We ran MACE-MPA-0 (machine-learned potential) on Ir3RhCo4Al8 (space group P4/mmm) and found that its polycrystalline shear modulus in the Voigt-Reuss-Hill approximation is 109.6 GPa, its Young's modulus (Voigt–Reuss–Hill average) is 280.3 GPa, its C11 is 323.0 GPa, its C12 is 154.5 GPa, its C13 is 157.0 GPa and its C33 is 319.0 GPa.
When trigonal KMgSbBr<sub>6</sub> (space group P312) is calculated with HSE, the polycrystalline shear modulus in the Voigt-Reuss-Hill approximation is 5.58 GPa, the Young's modulus (Voigt–Reuss–Hill average) is 14.66 GPa, the C11 is 29.31 GPa, the C12 is 15.32 GPa, the C13 is 8.34 GPa and the C33 is 12.06 GPa.
We ran GGA-PBEsol on MnBe3Se4 (space group P-43m) (remark: not the ground state) and found that its polycrystalline shear modulus in the Voigt-Reuss-Hill approximation is 33.05 GPa, its Young's modulus (Voigt–Reuss–Hill average) is 85.99 GPa, its maximum phonon frequency at Γ (simulation cell) is 528.8 cm^-1, its highest spin magnetic moment among all atomic sites is 4.135 Bohr magnetons, its mixing energy relative to BeSe and MnSe in the F-43m structure is 33.15 meV/atom and its ν<sub>VRH</sub> is 0.301.
When orthorhombic SrAg<sub>2</sub>GeS<sub>4</sub> (space group I222) is calculated with PET-MAD-S 1.6 (machine-learned potential), the polycrystalline shear modulus in the Voigt-Reuss-Hill approximation is 17.70 GPa, the Young's modulus (Voigt–Reuss–Hill average) is 46.82 GPa, the ν<sub>VRH</sub> is 0.323, the longitudinal wave velocity of the polycrystalline aggregate is 3.821 km s⁻¹, the S-wave velocity of the polycrystalline material is 1.955 km s⁻¹ and the Debye temperature from elastic constants is 230.6 K.
When cubic intermetallic RuFeAl<sub>2</sub> (space group Fm-3m) is calculated with PET-OMat-S (machine-learned potential), the polycrystalline shear modulus in the Voigt-Reuss-Hill approximation is 71.64 GPa, the Young's modulus (Voigt–Reuss–Hill average) is 190.5 GPa, the C11 is 234.8 GPa, the C12 is 161.6 GPa, the C44 is 112.0 GPa and the ν<sub>VRH</sub> is 0.329.
We ran r²SCAN on RbLuPo2 (space group R-3m) and found that its polycrystalline shear modulus in the Voigt-Reuss-Hill approximation is 17.06 GPa, its Young's modulus (Voigt–Reuss–Hill average) is 42.37 GPa, its C11 is 52.88 GPa, its C12 is 14.39 GPa, its C13 is 16.34 GPa and its C33 is 46.70 GPa.
We ran PET-OMat-S (machine-learned potential) on hexagonal intermetallic Ru<sub>5</sub>Co<sub>7</sub> (space group P-6m2) and found that its polycrystalline shear modulus in the Voigt-Reuss-Hill approximation is 119.6 GPa, its Young's modulus (Voigt–Reuss–Hill average) is 303.0 GPa, its C11 is 397.6 GPa, its C12 is 146.6 GPa, its C13 is 117.8 GPa and its C33 is 392.2 GPa.
We ran rVV10 on monoclinic W<sub>2</sub>O<sub>3</sub>I<sub>4</sub> (space group C2/m) and found that its polycrystalline shear modulus in the Voigt-Reuss-Hill approximation is 27.91 GPa, its Young's modulus (Voigt–Reuss–Hill average) is 70.47 GPa and its ν<sub>VRH</sub> is 0.262.